1. trigonal MgHg7SSe7 (P3m1, #156): PET-OMAD-S (machine-learned potential) (remark: without LO-TO splitting) highest zone-center phonon frequency 281 cm-1
2. rhombohedral Cd2Hg2ZnS5 (R3m, #160), +1.5% biaxial strain in the (0001) plane: r2SCAN+D4 calculated smallest direct gap 0.604 eV